Calculated properties

According to transition-state theory on r²SCAN+rVV10, a single Al adatom on the Ag(110) surface (remark: this method missed its lab check on barriers; the prefactor is assumed, and may be tenfold off) has an exchange rate per path with a surface atom at 25 °C of 3.6e+09 s⁻¹, an exchange rate per path with a surface atom at 100 °C of 1.4e+10 s⁻¹ and an exchange rate per path with a surface atom at 250 °C of 6.6e+10 s⁻¹.

At the r²SCAN+rVV10 level, the reaction HCl(g) → HCl(surface, split or whole) on initially bare amorphous HfO2, after adsorbing 7.5 HCl per nm² (1.20 nm² cell) (remark: not checked against measurements; a rebuilt layer, which a real surface needn't reach; one patch of a glass that a learned potential made) shows a mean differential reaction energy over the coverage step from 5.0 per nm² to this coverage of -0.78 eV.

At the r²SCAN+rVV10 level, one adsorbed In atom on the bare (100) surface of TiC shows a d_min(adatom–C) at the saddle point of the lowest-energy hopping path of 2.74 Å, an adatom height at the transition state of the easiest hop, relative to the clean surface's outermost atom of 2.37 Å, a Bader charge at the saddle point for the most favorable hop of 0.46 e and a size of the adatom's Hirshfeld spin moment at the activated state of the easiest hop of 0.00 μB.

At the DFT-PBEsol level, random substitution of copper by magnesium in Cu (space group Fm-3m) (concentration of 12.0 per 100 host sites) shows an electronic density of states at the Fermi energy, N(EF) of 0.29 states/(eV atom).

According to rev-vdW-DF2, the reaction AlH* → Al* + H* on Al/Cu-terminated η2-CuAl(001) (axes b < c < a) has an Al-H bond length in the transition state (breaking bond) of 3.20 Å, a magnitude of the imaginary frequency at the transition state in the rigid-slab approximation of 81 cm⁻¹ and a zero-point energy correction to the forward activation energy of -0.03 eV.

At the RPBE on r²SCAN geometries level, solute Li atoms in Ti (space group P63/mmc) (remark: the same calculation in r2SCAN missed its lab check on differences between solutes; this route is in doubt) shows a Q_vac (equilibrium, from the most stable site) of 2.54 eV.

At the DFT-r2SCAN level, an O atom (bonded to 1 Ga and 2 Zn; 2.80 Å from the defect) at an O vacancy holding two H (charge 0; as two H on metals; the missing O was bonded to 1 Ga and 2 Zn; nearest metals Ga at 1.8 Å, Zn at 2.0 Å, Zn at 2.1 Å, Zn at 2.8 Å and Zn at 3.7 Å) in a-GaZnO (Ga:Zn = 1:1) (remark: such values missed their lab check; a learned potential made the glass) shows a nuclear quadrupole coupling constant C_Q of ¹⁷O of 5.13 MHz and an EFG asymmetry parameter η of 0.22.

According to HSE06 on r²SCAN geometries, an O atom (bonded to 2 Ga and 1 Zn; 3.74 Å from the defect) at interstitial H (charge +1; as a hydroxyl; nearest metals Zn at 2.2 Å, Zn at 2.4 Å, Ga at 2.4 Å, In at 2.7 Å and Zn at 2.8 Å) in amorphous oxide with a metal composition of In:Ga:Zn = 1:3:6 (remark: such values missed their lab check; a learned potential made the glass) has a nuclear quadrupole coupling constant C_Q of ¹⁷O of 4.07 MHz.

At the RPBE on r²SCAN geometries level, Ge migration by the vacancy mechanism in NbAl3 (space group I4/mmm) (on Al's site, paired with a vacancy of Al) (remark: the same calculation in r2SCAN missed its lab check) shows an activation energy of diffusion at a fixed vacancy concentration of 0.69 eV.

According to RPBE//rev-vdW-DF2, the reaction Hf(N(CH3)2)3(NH3)* = Hf(N(CH3)2)3* + NH3* on the HfN(100) surface terminated by Hf/N (remark: this method puts whole depositions too far uphill) has a reaction energy with each species adsorbed separately of -1.00 eV.

According to DFT-HSE06, an interstitial Cu atom close to the interface between SiO2 and Si(001) (model no. 2) (2.7 Å into the Si from interface 1, bonded to 1 O + 6 Si at charge +1, bonded to 1 O + 1 Si at charge -1) (remark: one site in one model; its depth differs with its charge) has a net spin moment, q = -1 of 0.00 μB, a shortest bond length of the Cu atom, to O, charge state -1 of 1.817 Å and an IAO atomic charge of Cu for the defect in charge state -1 of 0.55 e.

At the optB88-vdW//rev-vdW-DF2 level, the elementary step cyclo[CH(SiI)CHCHCHCH]* → cyclo[CH(Si)CHCHCHCH]* + I* on NiSi(010) with mixed Ni/Si termination (lattice setting b < a < c) (remark: the same calculation in rev-vdW-DF2 missed its lab check; the saddle has no imaginary mode on a rigid slab) shows a forward activation barrier from the adsorbed reactant of 0.34 eV.

At the RPBE on PBEsol geometries level, Fe on Al's site at the 1/2⟨110⟩ 60° dislocation in Al (space group Fm-3m) (Burgers vector 1/2⟨110⟩, line along ⟨110⟩, glide plane (111), one defect per 8.5 Å of line) (remark: the same calculation in r2SCAN missed its lab check) shows a binding energy to the dislocation (positive = attractive) of 0.31 eV.

At the G0W0@ωB97X-D3(BJ)//ωB97X-D3(BJ) level, gaseous BH(iPr)2 (name: diisopropylborane) shows a binding energy of occupied level 1, counted from the highest, with levels of like energy grouped of 10.3 eV, a binding energy of occupied level 2, counted from the highest, with levels of like energy grouped of 10.8 eV, a binding energy of occupied level 3, counted from the highest, with levels of like energy grouped of 12.1 eV, a binding energy of occupied level 4, counted from the highest, with levels of like energy grouped of 12.5 eV, a binding energy of occupied level 5, counted from the highest, with levels of like energy grouped of 13.5 eV and a binding energy of occupied level 6, counted from the highest, with levels of like energy grouped of 13.7 eV.

According to DFT-PBEsol, Si transport along the symmetric Σ13 (510)[001] tilt grain boundary in bcc W (remark: the same calculation in r2SCAN missed its lab check) has an activation energy for diffusion along [001] (including any defect formation energy) of 3.49 eV.

According to ωB97X-D3(BJ), the transition state for the gas-phase ligand-exchange reaction WH3Cl2 + AlH3 → WH4Cl + AlH2Cl (doublet (S = 1/2) path, step 1 of 2) has a W–Cl distance (bond broken in the reaction) of 3.43 Å, a Mayer bond order (MBO) of the W–Cl bond cleaved during the reaction of 0.08, an Al–H distance (bond broken in the reaction) of 1.79 Å, a Mayer bond order (MBO) of the Al–H bond cleaved during the reaction of 0.36, a W-H bond distance (bond that forms during the reaction) of 1.78 Å and a Mayer bond order of the new W–H bond made by the reaction of 0.60.

According to ωB97M-V//ωB97X-D3(BJ), the gas-phase dissociation WCl5(thf) → WCl5 + THF (thf: tetrahydrofuran) (remark: not checked against measurements) has a BDE at 0 K of 1.10 eV.

At the PBE0-D3(BJ)/SMD//B3LYP-D4 level, the aqueous cleavage of the Si-N bond of SiF3-NHSi(CH3)3 (a cluster model of SiCN) by water (helped by H3PO4) (3 further explicit waters, etchant at 1 mol/L, associative path) (remark: this method missed its lab check; the change with temperature is unreliable; ωB97M-V's Si-N barriers are far below those from measured etch rates) shows a log10 of the Eyring rate constant per bond (s⁻¹) at 80 °C and 1 M etchant of 4.6 and a log10 of the Eyring rate constant per bond (s⁻¹) at 160 °C and 1 M etchant of 5.4.

According to ωB97M-V/C-PCM//B3LYP-D4, Ge-Ge bond cleavage by F⁻ in the germanium cluster model GeH2(GeH3)-GeH3 in water (1 M etchant, +2 explicit H2O, direct reaction, no adduct formed) (remark: this method missed its lab check) has a ΔG(separated reactants → reactant complex) at 25 °C of 42.8 kJ/mol, a Gibbs free energy of Int-1 referenced to reactants at infinite separation, after bond cleavage with a new group on the center, T = 25 °C of 123.5 kJ/mol, a G(INT2) − G(separated reactants) at 25 °C (bond broken, new group on the center) of 115.2 kJ/mol, a G_rel of the 3rd TS (H transfer, T = 25 °C, zero at separated reactants) of 135.5 kJ/mol and a G(product complex) − G(separated reactants) at 25 °C of 59.9 kJ/mol.

At the r²SCAN+rVV10//rev-vdW-DF2 level, RuCp2 adsorbed on Ru(0001) precovered with 10.1 O per nm² (1.59 nm² surface supercell) (remark: the same calculation in rev-vdW-DF2 missed its lab check on clean surfaces) shows a ΔE_ads (negative for stable adsorption) of -1.30 eV and a change in adsorbate binding energy from the clean surface (positive = weakened, negative = strengthened) of 0.13 eV.

At the HSE06 ΔSCF on r²SCAN+rVV10 geometries level, a surface In atom (bonded to 5 O, and to Cl of the adsorbate; 1.3 Å below the adsorbate-free surface's top heavy atom) beside reacted HCl (split into Cl (on In) and H (on O)) on (111) facet of In2O3 in the bixbyite structure, hydroxylated to 3.4 bridging OH per nm² (adsorbed at an areal density of 0.56/nm²) (remark: its lab check passed, but had no case like this; other products may be lower) shows an In 3d5/2 chemical shift referenced to the substrate's own In 3d5/2 line of 0.57 eV.

According to DFT-r2SCAN, an O atom (bonded to 1 In, 2 Ga and 1 Zn; to 1 In, 1 Ga and 1 Zn without the defect; 3.70 Å from the defect) at an O vacancy holding one H (charge -1; as H on metal; the missing O was bonded to 2 Ga and 2 Zn; nearest metals Ga at 1.8 Å, Zn at 2.2 Å, Ga at 2.4 Å, Zn at 3.3 Å and Ga at 3.6 Å) in amorphous In-Ga-Zn oxide (In:Ga:Zn = 1:3:2) (remark: not checked against measurements; a learned potential made the glass; metals trap two of the electrons, and in HSE06 such forms are almost never as stable as charge +1; without the cell's charged background, about 0.2 eV higher per unit of positive charge; with the core hole its sign may differ) has an initial-state O 1s core-level binding energy shift relative to the O average in the defect-free film of 0.17 eV and a ΔEB(O 1s, initial state) with respect to the same site in the defect-free cell of 0.28 eV.

According to r²SCAN ΔSCF on r²SCAN+rVV10 geometries, an O atom (bonded to 2 Ge of the surface) of adsorbed atomic O on bare Ge(100), with buckled dimers (p(2×2)) (coverage 0.78 per nm²) (remark: not checked against measurements; a bond of the surface opens) has a ΔEB(O 1s) relative to O bound to 2 H in H2O(g) of -5.15 eV, an O 1s initial-state shift vs. O bound to 2 H in H2O(g) of 0.12 eV and a final-state relaxation contribution to the O 1s chemical shift from oxygen bonded to 2 hydrogen atoms in the free H2O molecule of -5.27 eV.

According to HSE06 on r²SCAN geometries, an In atom (neighbours O at 1.98, 2.06 and 2.09 Å; H at 1.90 Å; nearest metal Zn at 3.31 Å; 1.9 Å from the defect) at an O vacancy holding one H (charge 0; as H on metal; the missing O was bonded to 2 In, 1 Ga and 1 Zn; nearest metals Zn at 1.7 Å, Ga at 1.9 Å, In at 2.3 Å, In at 2.6 Å and In at 3.9 Å) in amorphous InGaZnO4 with a low mass density of 5.24 g cm⁻³ (remark: not checked against measurements; a learned potential made the glass; this method's Ga and In couplings were 30 to 70% too small in two measured radicals; the isotropic part lacks core polarization; this form is never the stable one in HSE06) has an isotropic hyperfine interaction with the indium-115 nucleus of 461 MHz, a principal ¹¹⁵In hyperfine coupling constant of least magnitude of 426 MHz, a ¹¹⁵In hyperfine coupling tensor principal component (intermediate in magnitude) of 428 MHz and a principal hyperfine parameter Aii of ¹¹⁵In (largest in magnitude) of 529 MHz.

According to DFT-r2SCAN, F incorporated on the S sublattice complexed with N incorporated on the S sublattice in 2H-MoS2 (space group P63/mmc) (2H polytype, at the measured lattice, charge 0, C3v symmetry, local vibrational mode: the 2nd highest of 3, 2-fold degenerate) has a harmonic wavenumber shift Δν for ¹⁵N-for-¹⁴N substitution at the defect's nitrogen atom of -18.9 cm⁻¹.

According to r²SCAN ΔSCF on r²SCAN+rVV10 geometries, an N atom (in C6H19AlN3; bonded to 2 C and Al; accepting an H bond from O) of reacted Al(NMe2)3 (turned into C6H19AlN3 (with H from the slab, on O)) on Si(100)-(2×1), with one OH and one H on each dimer, and every OH on the same side of the row (coverage 0.85 per nm²) (remark: not checked against measurements; the surface is metastable, as it has a lower form; other products may be lower) has a N 1s core-level shift vs. N bonded to 2 C and Al in gaseous tris(dimethylamido)aluminum of -0.70 eV, an initial-state part of the N 1s shift (relative to N bonded to 2 C and Al in gaseous Al(NMe2)3) of 0.50 eV and a final-state (screening) part of the N 1s shift (relative to N bonded to 2 C and Al in gaseous Al(NMe2)3) of -1.20 eV.

According to DFT-HSE06, Hf on Al's site next to Y on Al's site in alpha-Al2O3 (space group R-3c) (charge 0, spin 1/2, about C3 symmetry, nucleus: O with 3 Al at 1.84 to 1.98 Å and 1 Hf at 2.04 Å, 2.04 Å from the atom with the most spin, mean of 3 alike) has a ¹⁷O A-tensor eigenvalue of smallest magnitude of 3.25 MHz, a ¹⁷O principal hyperfine coupling constant (middle by magnitude) of 3.49 MHz, a ¹⁷O A-tensor eigenvalue of largest magnitude of -4.26 MHz and a core-polarization contribution to the ¹⁷O isotropic hyperfine coupling constant of 1.17 MHz.

According to detailed balance with unit sticking on optB88-vdW//rev-vdW-DF2, SiF2 adsorbed on Si-terminated ZrSi2(021) (axes c < a < b) (remark: the same calculation in rev-vdW-DF2 missed its lab check on binding energies) has a log₁₀ of the desorption rate coefficient in s⁻¹ at 200 °C of -3.9, a log₁₀ of the desorption rate coefficient in s⁻¹ at 300 °C of -0.3 and a log₁₀ of the desorption rate coefficient in s⁻¹ at 400 °C of 2.1.

At the r²SCAN+rVV10 level, the etch step *AsH + HCl(g) → Cl (on 1 In) + *AsH-H (HCl splitting its H-Cl bond; once the site has reacted with 1 HCl) on In0.5Ga0.5As(110) (clean surface) (1.46 nm² supercell) (remark: the alloy is an ordered stand-in; charges from the smooth valence density) shows a partial charge (Bader) on the reacting arsenic at the transition state of -0.25 e, a partial charge (Bader) on the reacting gallium at the transition state of 0.94 e, a partial charge (Bader) on the reacting chlorine at the transition state of -0.49 e and a partial charge (Bader) on the reacting hydrogen at the transition state of 0.17 e.

At the DFT-HSE06 level, a near-interface O vacancy in HfO2/SiO2/strained Si0.75Ge0.25(001) (in-plane lattice constant of Si) (2.6 Å into the amorphous SiO2 from interface 1, the upper (001) face of Si0.75Ge0.25 against SiO2, total charge 0, reaction: among the atoms of Si-Si + H2O, a step that breaks Si-H and O-H and forms Si-H and O-H) (remark: one path at one site in one model; a more direct path may be much lower; not checked against measurements) shows a forward activation energy of 2.99 eV and a reverse activation energy of 2.99 eV.

According to DFT-r2SCAN, a suspended (110)-oriented film, 0.62 nm in thickness, of cobalt silicide CoSi (space group P213) (12 atomic layers, Si-terminated on both faces and cut 0.58 Å above the next Co/Si layer, with an ordered O adlayer of 3.7 atoms/nm² on the top face) (remark: magnetic here, unlike the bulk, perhaps spuriously) has a separation of atomic planes 1 and 2 from the top after relaxation of 0.576 Å, a separation of atomic planes 2 and 3 from the top after relaxation of 0.639 Å and a separation of atomic planes 3 and 4 from the top after relaxation of 0.243 Å.

According to DFT-HSE06, substitutional Nb in diamond (C) (charge 0, spin 1/2, about D2d symmetry, nucleus: C with 3 C at 1.49 to 1.50 Å and 1 Nb at 1.89 Å, 1.89 Å from the atom with the most spin, mean of 4 alike) has a smallest-magnitude principal component of the carbon-13 HFC tensor of -11.8 MHz, a middle principal component of the carbon-13 HFC tensor (ordered by magnitude) of -12.0 MHz, an A(¹³C) principal value (largest in magnitude) of -13.9 MHz and a core contribution to A_iso(¹³C) of 2.55 MHz.